First-principles data

r2SCAN+rVV10 gives the inverse perovskite InSc<sub>3</sub>C(310) surface a surface formation energy of 2.1 J/m2.
the study of a defect in HSE06 (with r2SCAN's lattice and size correction) predicts that Cu<sub>Zn</sub> in ordered Mg<sub>0.5</sub>Zn<sub>0.5</sub>O (P3m1, No. 156) has a HSE06 donor ionization energy of 3.11 eV, a HSE06 defect acceptor level above the VBM of 3.10 eV and a depth of the deepest CTL from the closest band edge (HSE06 hybrid functional) of 0.44 eV.